When a Ga atom (bonded to 4 O at 1.83 to 1.89 Å) in low-density a-InGaZnO4 model with ρ = 4.75 g·cm⁻³ (quenched sample no. 4, free of defects) is calculated with HSE06 on r²SCAN geometries (remark: such values missed their lab check; a learned potential made the glass), the ⁷¹Ga quadrupolar coupling constant C_Q is 15.6 MHz.